Computed values

formula; case; functional; remark; reaction enthalpy at 298 K [eV]
the reaction Pt(CH3)2(cod)(g) + (CH3)3CNH2(g) → Pt(s) + CH3C(CH2)NH2(g) + 11/2 C2H4(g); cod: 1,5-cyclooctadiene; ωB97M(2) with measured sublimation enthalpies; the same calculation in ωB97M-V missed its lab check; 3.41
reaction 1/2 [Cu(Me-amd)]2(g) + 7/6 [AlI3]2(g) + 7/2 H2(g) → CuAl2(s) + 1/3 AlH2(Me-amd)(g) + 2/3 CH3CHNCH3(g) + 2/3 HCN(g) + 7 HI(g); Me-amd: N,N'-dimethylacetamidinate; ωB97M-V with measured sublimation enthalpies and rev-vdW-DF2's formation energy of the solid; this method missed its lab check; 7.59